DFT results

We ran rev-vdW-DF2 on the bond scission of adsorbed CH$_{3}$CH$_{2}$CH$_{2}$CH$_{2}$ that gives CH$_{3}$CH$_{2}$CHCH$_{2}$* and H* on ruthenium (10-11) (remark: this method missed its lab check) and found that its forward barrier E$_{a}$,fwd, referenced to the adsorbed reactant is 0.19 eV. We ran r²SCAN+rVV10//rev-vdW-DF2 on the decomposition of adsorbed Mo(NH$_{2}$)(CO) to adsorbed Mo(NH$_{2}$) and CO over the Mo/N-terminated (001) surface of β-Mo$_{2}$N (remark: the same calculation in rev-vdW-DF2 missed its lab check) and found that its forward barrier E$_{a}$,fwd, referenced to the adsorbed reactant is 0.69 eV. We ran r²SCAN+rVV10//rev-vdW-DF2 on the reaction Ti(CH3)2Cp2* → Ti(CH2)(CH3)Cp2* + H* on Si-terminated TiSi(210) (axes b < c < a) (remark: the same calculation in rev-vdW-DF2 missed its lab check; the barrier may be too low, as DFT didn't follow the whole path) and found that its forward barrier E$_{a}$,fwd, referenced to the adsorbed reactant is 1.11 eV and its transition-state energy relative to the gas-phase reactant is -0.02 eV. When the reaction MoO(acac)* → MoO* + acac* on Mo(110) (acac: acetylacetonate) is calculated with optB88-vdW//rev-vdW-DF2 (remark: the same calculation in rev-vdW-DF2 missed its lab check; the barrier may be far too high, as the path may not begin at the reactant's lowest pose), the forward barrier E$_{a}$,fwd, referenced to the adsorbed reactant is 0.91 eV. We ran RPBE//rev-vdW-DF2 on the formation of Al(N(CH$_{3}$)$_{2}$)2* and (Cp)* from Al(N(CH$_{3}$)$_{2}$)2(Cp)* on RhAl(110) terminated by both Al and Rh atoms (remark: an earlier saddle may be higher; the top lies below the separated reactants or products) and found that its forward barrier E$_{a}$,fwd, referenced to the adsorbed reactant is -0.42 eV and its transition-state energy relative to the gas-phase reactant is -0.72 eV. When the reaction Ir(acac)2* → Ir(CH3C(O)CHC(CH2)O)(acac)* + H* on Al/Ir-terminated IrAl(110) (acac: acetylacetonate) is calculated with RPBE//rev-vdW-DF2, the forward barrier E$_{a}$,fwd, referenced to the adsorbed reactant is 0.50 eV. We ran rev-vdW-DF2 on the reaction (Cp)* → cyclo[CCHCHCHCH]* + H* on Si-terminated Mo3Si(110) (remark: this method missed its lab check) and found that its forward barrier E$_{a}$,fwd, referenced to the adsorbed reactant is 0.96 eV. When the bond scission of adsorbed CH$_{3}$CH$_{2}$CHC that gives CH$_{3}$CHCHC* and H* on iridium (211) is calculated with rev-vdW-DF2 (remark: this method missed its lab check), the forward barrier E$_{a}$,fwd, referenced to the adsorbed reactant is 0.55 eV. When the loss of one Cl atom from adsorbed SiCl$_{3}$I to the Co/Si-terminated CoSi(100) surface, leaving SiCl$_{2}$I* and Cl* is calculated with RPBE//rev-vdW-DF2 (remark: DFT didn't follow the whole path; the reactant is unbound in this method, so this means little), the forward barrier E$_{a}$,fwd, referenced to the adsorbed reactant is 0.25 eV. We ran rev-vdW-DF2 on the reaction cyclo[C(CH2CH3)(SiI3)CHCHCHCH]* → cyclo[C(CH2CH3)(SiI2)CHCHCHCH]* + I* on Ru/Si-terminated CsCl-type RuSi(110) (remark: this method missed its lab check) and found that its forward barrier E$_{a}$,fwd, referenced to the adsorbed reactant is 0.39 eV and its transition-state energy relative to the gas-phase reactant is -1.03 eV. When the reaction Ti(NH3)Br* → Ti(NH3)* + Br* on N/Ti-terminated TiN(100) is calculated with RPBE//rev-vdW-DF2 (remark: the top lies below the separated reactants or products), the forward barrier E$_{a}$,fwd, referenced to the adsorbed reactant is 0.81 eV. We ran optB88-vdW//rev-vdW-DF2 on the reaction PtI2* → PtI* + I* on Si-terminated PtSi(011) (axes b < a < c) (remark: the same calculation in rev-vdW-DF2 missed its lab check) and found that its forward barrier E$_{a}$,fwd, referenced to the adsorbed reactant is 0.28 eV. When N(CH$_{3}$)$_{3}$(ads) → CH$_{3}$N(CH$_{2}$)CH$_{3}$(ads) + H(ads) on Al-terminated Al$_{3}$Ti(110) is calculated with optB88-vdW//rev-vdW-DF2 (remark: the same calculation in rev-vdW-DF2 missed its lab check), the forward barrier E$_{a}$,fwd, referenced to the adsorbed reactant is 1.63 eV and the transition-state energy relative to the gas-phase reactant is 0.53 eV. We ran optB88-vdW//rev-vdW-DF2 on conversion of the ring species cyclo[CCCH$_{2}$CHCHCHCH$_{2}$CH]* to cyclo[CCCH$_{2}$CHCHCCH$_{2}$CH]* with release of H* onto Rh(211) (remark: the same calculation in rev-vdW-DF2 missed its lab check) and found that its forward barrier E$_{a}$,fwd, referenced to the adsorbed reactant is 1.10 eV. When the reaction MoCl* → Mo* + Cl* on Mo/Si-terminated tetragonal MoSi2(110) is calculated with optB88-vdW//rev-vdW-DF2 (remark: the same calculation in rev-vdW-DF2 missed its lab check), the forward barrier E$_{a}$,fwd, referenced to the adsorbed reactant is 0.85 eV. We ran rev-vdW-DF2 on the reaction CH3N(CH2)CHCHN(CH2)CH3* → CH3N(CH2)CHCN(CH2)CH3* + H* on Ni-terminated δ-Ni2Si(100) (axes b < a < c) (remark: this method missed its lab check) and found that its forward barrier E$_{a}$,fwd, referenced to the adsorbed reactant is 1.31 eV. When SiH$_{2}$F$_{2}$(ads) → SiH$_{2}$F(ads) + F(ads) on Si-terminated NiSi$_{2}$(111) is calculated with r²SCAN+rVV10//rev-vdW-DF2 (remark: the same calculation in rev-vdW-DF2 missed its lab check), the forward barrier E$_{a}$,fwd, referenced to the adsorbed reactant is 0.97 eV and the transition-state energy relative to the gas-phase reactant is 0.73 eV. When the reaction cyclo[C(CH2CH3)(SiCl)CHCHCHCH]* → cyclo[C(CH2CH3)(Si)CHCHCHCH]* + Cl* on Ni/Si-terminated NiSi(010) (axes b < a < c) is calculated with RPBE//rev-vdW-DF2, the forward barrier E$_{a}$,fwd, referenced to the adsorbed reactant is 0.36 eV. When the reaction CH2N* → HCN* + H* on Al/Ni-terminated NiAl(110) is calculated with r²SCAN+rVV10//rev-vdW-DF2 (remark: the same calculation in rev-vdW-DF2 missed its lab check), the forward barrier E$_{a}$,fwd, referenced to the adsorbed reactant is 1.22 eV. When the reaction Al(hfac)Cl* → AlCl* + hfac* on Al-terminated θ-CuAl2(001) (hfac: hexafluoroacetylacetonate) is calculated with optB88-vdW//rev-vdW-DF2 (remark: the same calculation in rev-vdW-DF2 missed its lab check; DFT didn't follow the whole path), the forward barrier E$_{a}$,fwd, referenced to the adsorbed reactant is 0.83 eV. When the reaction CH3CH2CH2C* → CH3CH2CHC* + H* on Si-terminated CoSi2(111) is calculated with r²SCAN+rVV10//rev-vdW-DF2 (remark: the same calculation in rev-vdW-DF2 missed its lab check), the forward barrier E$_{a}$,fwd, referenced to the adsorbed reactant is 0.84 eV. We ran rev-vdW-DF2 on SiH$_{3}$N(CH$_{3}$)$_{2}$* → N(CH$_{3}$)$_{2}$* + SiH$_{3}$* on Si-terminated TaSi$_{2}$(10-12) (remark: this method missed its lab check; the saddle has no imaginary mode on a rigid slab) and found that its forward barrier E$_{a}$,fwd, referenced to the adsorbed reactant is 0.30 eV and its transition-state energy relative to the gas-phase reactant is -1.36 eV. When CH$_{2}$C(CH)CH$_{2}$(ads) → CH$_{2}$C(C)CH$_{2}$(ads) + H(ads) on Al-terminated RuAl(100) is calculated with optB88-vdW//rev-vdW-DF2 (remark: the same calculation in rev-vdW-DF2 missed its lab check; the barrier may be too low, as DFT didn't follow the whole path), the forward barrier E$_{a}$,fwd, referenced to the adsorbed reactant is 1.35 eV. When the reaction TaF2* → TaF* + F* on Al-terminated Al3Ta(110) is calculated with RPBE//rev-vdW-DF2 (remark: DFT didn't follow the whole path), the forward barrier E$_{a}$,fwd, referenced to the adsorbed reactant is 0.77 eV. We ran optB88-vdW//rev-vdW-DF2 on the bond scission of adsorbed CH$_{3}$CCH that gives CH$_{3}$CC* and H* on copper (111) (remark: the same calculation in rev-vdW-DF2 missed its lab check) and found that its forward barrier E$_{a}$,fwd, referenced to the adsorbed reactant is 1.56 eV and its transition-state energy relative to the gas-phase reactant is 0.31 eV. When dissociation of adsorbed Hf(CH$_{2}$) into Hf* and CH$_{2}$* on Hf/N-terminated HfN(100) is calculated with rev-vdW-DF2 (remark: this method missed its lab check; the program warned about an electronic state), the forward barrier E$_{a}$,fwd, referenced to the adsorbed reactant is 2.03 eV. We ran r²SCAN+rVV10//rev-vdW-DF2 on the reaction Al(acac)(CH3)2* → Al(acac)(CH3)* + CH3* on Al/Sc-terminated Al3Sc(111) (acac: acetylacetonate) (remark: the same calculation in rev-vdW-DF2 missed its lab check) and found that its forward barrier E$_{a}$,fwd, referenced to the adsorbed reactant is 1.00 eV and its transition-state energy relative to the gas-phase reactant is -0.59 eV. We ran r²SCAN+rVV10//rev-vdW-DF2 on the reaction CN* → C* + N* on Si-terminated C54-TiSi2(111) (remark: the same calculation in rev-vdW-DF2 missed its lab check; the surface itself rearranges) and found that its forward barrier E$_{a}$,fwd, referenced to the adsorbed reactant is 1.07 eV. When the reaction cyclo[CH2CHCHCHCHCH]* → C6H6* + H* on Si-terminated Mo5Si3(110) is calculated with RPBE//rev-vdW-DF2, the forward barrier E$_{a}$,fwd, referenced to the adsorbed reactant is 0.76 eV.